{"formula": "orthorhombic Mg8Au2In", "sg": "Imm2, no. 44", "xc": "r2SCAN meta-GGA", "indium electric field gradient (Vzz) [×10²¹ V/m²]": -4.30, "EFG asymmetry parameter η at the In site": 0.22, "magnitude of the In quadrupole coupling constant [MHz]": 80.3, "maximum indium nuclear quadrupole resonance (NQR) frequency [MHz]": 13.3}
{"formula": "K5Eu2Si4O13F", "sg": "P21/m", "xc": "r2SCAN meta-GGA", "fluorine electric field gradient (Vzz) [×10²¹ V/m²]": 2.65, "EFG asymmetry parameter η at the F site": 0.14}